Calculated properties

1. AgOsO4 [I-4]: DFT (r2SCAN) (remark: doubtful: it relaxed to a cell whose proportions differ from the given one's by over 8%) ΔEf -0.7 eV per atom
2. Sr2HfSnO6 [C2/m]: DFT (r2SCAN) (remark: doubtful: two programs disagree under PBEsol; without LO-TO splitting) highest-frequency Γ mode without LO–TO splitting 800 1/cm